With GGA-PBEsol, we obtain for Ga6NiCa [No. 123] a cell volume per atom of 17.4 Å3/atom.